- amorphous InGaZnO4 of low density (5.53 g/cm³), Zn atom (neighbours O at 1.89, 1.93 and 2.14 Å; H at 1.67 Å; nearest metal Zn at 2.80 Å; 1.67 Å from the defect) at an O vacancy holding one H (charge -1; as H on metal; the missing O was bonded to 1 In and 2 Zn; nearest metals Zn at 1.2 Å, In at 1.9 Å, Zn at 2.1 Å, Ga at 3.1 Å and Zn at 3.7 Å): r2SCAN ΔSCF (remark: not checked against measurements; a learned potential made the glass; metals trap two of the electrons, and in HSE06 such forms are almost never as stable as charge +1; includes a lasting rearrangement of the glass; without the cell's charged background, about 0.2 eV higher per unit of positive charge) core-level Zn 2p binding-energy shift (relative to its element's mean in the defect-free film) 0.16 eV